1. β-phase Si<sub>3</sub>N<sub>4</sub>(0001) (areal densities: OH 6.0 nm⁻², NH 6.0 nm⁻²), ordered monolayer of the aminosilane C15H35NOSi (O-H* + R-SiMe2(NMe2) → O-SiMe2R* + HNMe2, R = 11-hydroxyundecyl), 2 molecules per nm², 1 per cell: optB88-vdW on rev-vdW-DF2 geometries (remark: this kind of calculation missed its lab check; such changes were mostly too negative) ΔΦ (vacuum level shift, no band bending) -1.58 eV
2. interstitial O atom in the vicinity of the a-Al<sub>2</sub>O<sub>3</sub>/a-In<sub>3</sub>GaZn<sub>2</sub>O<sub>8</sub> interface, 2.7 Å into the amorphous In3GaZn2O8 from interface 1, bonded to 1 In + 1 O + 1 Zn at charge +1, bonded to 2 Ga + 1 In at charge -2: r2SCAN (remark: one site in one model; a metastable level in HSE06; the glass itself may hold the carrier; not converged with the cell's size; the same calculation in HSE06 missed its lab check) thermodynamic transition level ε(-1/-2) relative to the valence band maximum of amorphous In<sub>3</sub>GaZn<sub>2</sub>O<sub>8</sub> 0.28 eV
3. an In dangling bond (backed by two P and one O) with added H near the interface of Al2O3 on In-terminated InP(001), 0.3 Å into the InP from interface 2, the lower cation-terminated (001) face of InP against Al2O3: HISS (remark: one site in one model; the defect moves or rebonds away from this site; a lower structure may be missing; not checked against measurements) energy gain on capture of a neutral H atom from vacuum (Fermi level at the centre of the InP gap, positive if exothermic) 1.72 eV, BE w.r.t. free H atom (positive = bound, E<sub>F</sub> at InP CB edge) 2.57 eV
4. step in which adsorbed CH<sub>2</sub>CHCH and adsorbed O react to give adsorbed CH<sub>2</sub>CCH and adsorbed OH on Rh(100): optB88-vdW//rev-vdW-DF2 (remark: the same calculation in rev-vdW-DF2 missed its lab check) activation energy relative to the separately adsorbed reactants 1.24 eV